Calculated properties

At the r2SCAN level, Fr2N2Br in C2/m shows a density of states within about 0.2 eV of the Fermi energy of 0.614 states/eV per atom.